DFT results

hexagonal NbSi2 (niobium disilicide) (P6_222), C40-type structure, tensile axis [2-1-10], uniaxial stress state by r2SCAN meta-GGA => interatomic distance for the most elongated Si–Si neighbor pair under 0% tensile strain 2.840 Å, interatomic distance for the most elongated Si–Si neighbor pair under 1% tensile strain 2.870 Å, interatomic distance for the most elongated Si–Si neighbor pair under 2.5% tensile strain 2.914 Å, interatomic distance for the most elongated Si–Si neighbor pair under 5% tensile strain 2.987 Å, interatomic distance for the most elongated Si–Si neighbor pair under 7.5% tensile strain 3.063 Å, interatomic distance for the most elongated Si–Si neighbor pair under 10% tensile strain 3.141 Å